| Formula | Symmetry | Case | Theory | Remark | Formation enthalpy [eV atom⁻¹] | measured |
|---|---|---|---|---|---|---|
| hexagonal MoRuN2 | No. 194 | - | GGA-PBE | - | 0.07 | - |
| TaMoS4 | P-6m2 | - | PBE+D3(BJ) | - | -1.08 | - |
| In2Si2O7 | C2/m | - | SevenNet-l3i5 (machine-learned potential) | - | -2.25 | - |
| cubic PdSeS | No. 198 | - | GGA-PBE | - | -0.21 | - |
| ScInO3 | R3c | - | GGA-PBEsol | - | -2.62 | - |
| HfZrC | Pmn21 | - | PET-OMat-S (machine-learned potential) | - | -0.65 | - |
| B8 MgTe | - | - | LDA | - | -0.81 | MgTe (phase not stated): formation enthalpy -50 kcal/mol (298 K) |
| rhombohedral CdHgSSe | No. 160 | - | SevenNet-0 (machine-learned potential) | - | -0.40 | - |
| tetragonal ZrCuSiP | No. 129 | - | PET-MAD-S 1.6 (machine-learned potential) | - | -0.79 | - |
| monoclinic Ga3AlN2P2 | No. 8 | - | PET-MAD-S 1.6+D3(BJ) (machine-learned potential) | - | -0.52 | - |
| Ti2Sn2Te3SSe4 | - | two-dimensional structure | MACE-MPA-0 (machine-learned potential) | doubtful: the cells may differ in a second way, such as a distortion that only some of them made, so their differences needn't come from the stated change | -0.61 | - |
| HfTaSe4 | C2/m | - | PET-MAD-S 1.6 (machine-learned potential) | doubtful: it includes the strain energy of another functional's geometry | -1.18 | - |
| Ga2Al2SbAs3 | Fmm2 | - | PET-OMAD-S (machine-learned potential) | - | -0.29 | - |
| tetragonal LaGe2NbO8 | No. 119 | - | WC | doubtful: it includes the strain energy of another functional's geometry | -2.27 | - |
| monoclinic Bi3SbSe3Te3 | No. 8 | - | PET-MAD-S 1.6+D3(BJ) (machine-learned potential) | - | -0.33 | - |
| rhombohedral Fe2Co2PdPtMnNi | No. 160 | - | MACE-MPA-0 (machine-learned potential) | - | 0.03 | - |